First-principles data

Ga-Zn-O in the amorphous phase (Ga:Zn at. ratio 1:5), O atom (bonded to 4 Zn; 3.55 Å from the defect) at an O vacancy (charge 0; the missing O was bonded to 1 Ga and 3 Zn; nearest metals Zn at 1.6 Å, Ga at 1.6 Å, Zn at 2.4 Å, Zn at 2.4 Å and Ga at 3.2 Å) by DFT (r2SCAN) (remark: such values missed their lab check; a learned potential made the glass) -> C_Q(¹⁷O) 2.02 MHz, EFG asymmetry parameter η 0.55
Q³ α-cristobalite SiO2(101) surface (4.9 SiOH nm⁻²), band of the O-H stretch of hydrogen-bonded OH bonded to Si (the higher in wavenumber of 2 such; one mode per cell) at the reacting site after the step O-H* + Mo(NMe2)4 → O-Mo(NMe2)3* + HNMe2, slab model with a cell area of 1.6 nm² by DFT-PBEsol (remark: the product may have lower forms) -> ⟨d⟩ of the stretching bonds 0.999 Å